Simulation summary

PBEsol predicts that monoclinic YWO₄ (010) in C2/c (5.5 Å thick film) has a surface energy of 0.80 J/m2.
r2SCAN+rVV10 predicts that tetragonal Ni₄Au₃ (001) in I4/mmm (12.1 Å thick film) has a magnetic moment of 0.44 μB/atom.
r2SCAN predicts that orthorhombic Hf₂NiC (001) in Cmcm (6.7 Å thick film) has a density of states within about 0.2 eV of the Fermi level of 0.495 states/eV per atom.
r2SCAN predicts that orthorhombic Ru₂CuAl₃ (010) in Cmmm (6.2 Å thick film) has a calculated band gap of 0.00 eV.
mBEEF predicts that Nb_{Si} in HP3-silicon disulfide (1/8 substitution) has a net spin moment of the cell of 0.999 μB and a largest spin moment on one atom of 0.728 μB.
PBEsol predicts that Mg2YNi in Cmcm (remark: without LO-TO splitting) has a highest zone-center phonon of 279 cm-1.
r2SCAN gives monoclinic CsHgBrI₂ (001) in P2₁/m (8.2 Å thick film) a surface energy of 0.06 J/m2.
HSE06 gives the (001) surface of Y2Ge3 in Immm (4.2 Å film) a calculated band gap of 0.00 eV.
r2SCAN+rVV10 gives rhombohedral LaNiCuGa (112̄0) in R3m (6.3 Å thick film) a surface energy of 1.45 J/m2.
optB88-vdW gives the (001) surface of LaSbO4 in C2/c (8.2 Å film) (remark: doubtful: it includes the strain energy of another functional's geometry) a surface energy of 1.28 J/m2.
mBEEF gives Sr3Ta2O8 in R-3m a median energy of the optical transitions of 9.562 eV.
LDA predicts that Au_{Si} in orthorhombic NiSi (nickel monosilicide) in Pmmn (1/16 substitution) has a density of states within about 0.4 eV of the Fermi level of 0.234 states/eV per atom.